Simulation summary

cubic CsPbCl3 in Pm-3m
functional: PBEsol
a-axis lattice constant: 5.607 Å
density: 4.205 g cm⁻³
average nearest-neighbor distance ⟨dNN⟩: 3.036 Å
average bond length from Cl to its 2 closest atoms: 2.804 Å
experiment: a = 5.599 Å (cubic perovskite, above 47 C), density = 4.168 g/cm³ (cubic perovskite, 323 K, X-ray density)